Calculated properties

With PET-MAD-S 1.6 (machine-learned potential), we obtain for the ScCu2Si(001) surface (Cmcm) (6.3 Å thin film) a specific surface energy of 1.89 J m⁻².

Calculations on the (101) surface of Ta5Rh4Pd (P4/mmm) (11.2 Å film) with PET-OMat-S (machine-learned potential) yield a specific surface energy of 2.40 J m⁻².

Calculations on the (11-20) surface of HfAuIn (P-6m2) (9.3 Å film) with PBEsol yield a specific surface energy of 1.34 J m⁻².

With mBEEF, we obtain for the Au3Ag(100) surface (I4/mmm) (8.1 Å thin film) (remark: doubtful: it includes the strain energy of another functional's geometry) a specific surface energy of 0.87 J m⁻².

Calculations on the (11-20) surface of CaYPt4Sn2 (P-6m2) (6.8 Å film) with PET-MAD-S 1.6 (machine-learned potential) yield a specific surface energy of 1.19 J m⁻².

Calculations on the KAgF6(11-20) surface (R-3m) (7.7 Å thin film) with LDA yield a specific surface energy of 0.24 J m⁻².

Calculations on the Ca2GaGeAs(010) surface (P2_1/m) (8.3 Å thin film) with LDA yield a specific surface energy of 0.91 J m⁻².

Calculations on the L10 CoNi(110) surface (3.4 Å thin film) with SevenNet-l3i5 (machine-learned potential) yield a specific surface energy of 2.05 J m⁻².

Calculations on the IrInO4(001) surface (P2_1/c) (7.8 Å thin film) with r2SCAN yield a specific surface energy of 1.53 J m⁻².

Calculations on the (100) surface of Ru5Ir4 (I4/mmm) (8.0 Å film) with PBEsol yield a specific surface energy of 3.45 J m⁻².

With HSE06, we obtain for the Au6Ag5Cu(001) surface (Immm) (6.1 Å thin film) (remark: doubtful: it includes the strain energy of another functional's geometry) a specific surface energy of 0.92 J m⁻².

With mBEEF, we obtain for the MgScNi(001) surface (Cmcm) (5.7 Å thin film) (remark: doubtful: it includes the strain energy of another functional's geometry) a specific surface energy of 1.31 J m⁻².

Calculations on the ScAgZnAl(110) surface (F-43m) (9.1 Å thin film) with HSE06 (remark: doubtful: it includes the strain energy of another functional's geometry) yield a specific surface energy of 1.15 J m⁻².

Calculations on the In2Al2P3As(11-20) surface (P3m1) (8.1 Å thin film) with CHGNet 0.3.0 (machine-learned potential) yield a specific surface energy of 0.28 J m⁻².

With PET-OMAD-S (machine-learned potential), we obtain for the Zr2InN(001) surface (Cmcm) (4.6 Å thin film) a specific surface energy of 1.34 J m⁻².

Calculations on the Cs2MoOCl5(100) surface (I4mm) (7.2 Å thin film) with MACE-MPA-0 (machine-learned potential) yield a specific surface energy of 0.06 J m⁻².

With r2SCAN, we obtain for the Ir4Ni(100) surface (I4/m) (11.9 Å thin film) a specific surface energy of 3.36 J m⁻².

Calculations on the PdNi2Zn3(110) surface (P4/mmm) (7.8 Å thin film) with PBEsol yield a specific surface energy of 1.82 J m⁻².

Calculations on the (110) surface of Ca3CuN2O (P4/mmm) (7.4 Å film) with r2SCAN+rVV10 yield a specific surface energy of 0.89 J m⁻².

With PBEsol, we obtain for the TaW6(100) surface (I4/mmm) (4.8 Å thin film) a specific surface energy of 4.26 J m⁻².

Calculations on the strontium selenite(100) surface (P2_1/m) (8.4 Å thin film) with LDA (remark: doubtful: it includes the strain energy of another functional's geometry) yield a specific surface energy of 0.72 J m⁻².

With TM, we obtain for the cesium bromodiiodide(010) surface (Pnma) (13.1 Å thin film) (remark: doubtful: it includes the strain energy of another functional's geometry) a specific surface energy of 0.11 J m⁻².

Calculations on the RbBeI3(001) surface (C2/m) (18.0 Å thin film) with PBEsol yield a specific surface energy of 0.04 J m⁻².

With PBEsol, we obtain for the NaTmS2(11-20) surface (R-3m) (3.9 Å thin film) a specific surface energy of 0.73 J m⁻².